Task: estimate the PBEsol ΔSCF on HSE06 geometries result for an O atom (bonded to 1 Si at 1.60 Å and 1 Hf at 1.99 Å with an angle of 129°; 2.4 Å into the amorphous SiO2 from the SiO2/HfO2 interface nearest the channel's upper face) in a stack of Al-doped HfO2/SiO2 on Si(001) (remark: atoms' shifts narrowly missed their lab check; one small model of the interface).
Answer: O 1s core-level shift (CLS) from the average BE inside the amorphous SiO2 covering the channel's upper face -1.26 eV, ΔE_init(O 1s) relative to the mean binding energy inside the a-SiO2 on the channel's upper face -0.69 eV and O 1s final-state shift vs. the mean peak position inside the a-SiO2 on the channel's top face -0.57 eV

Q: What does ωB97X-D3(BJ) give for the product complex (PC) for the ligand exchange SiF4(g) + Al(CH3)3(g) → SiF3CH3(g) + Al(CH3)2F(g) (multiplicity: singlet)?
A: The d(Al–F) for the bond formed by the reaction is 1.69 Å and the Mayer bond order of the new Al–F bond made by the reaction is 0.93.

Task: estimate the r2SCAN+rVV10 on r2SCAN geometries result for an interstitial Sc atom in amorphous hydrogenated silicon carbonitride, a-SiCN:H, containing 39 at.% H (charge state +2, EF at midgap, averaged over the lowest-energy site of each cell) (remark: not checked against measurements; the glass is a bond-switching model; the glass settled further in some cells).
Answer: formation energy in the Sc-rich limit (bulk Sc reference) 1.30 eV and E_sol vs. isolated Sc atom -2.90 eV

Q: What does RPBE ΔSCF on r2SCAN+rVV10 geometries give for a C atom (in C2H5Ga; bonded to 2 H, C and Ga) of reacted GaEt3 (split into C2H5Ga (on Ni) and 2 × C2H5 (on Si)) on clean (010) face of orthorhombic NiSi (Pnma, shortest axis b) (at a coverage of 0.89/nm²) (remark: not checked against measurements; the thin slab distorts; the surface is metastable, as it has a lower form; other products may be lower)?
A: The core-level C 1s binding-energy shift (relative to C bonded to 2 H, C and Ga in gaseous GaEt3, after adding the adsorbate-free surface's work function) is -0.81 eV.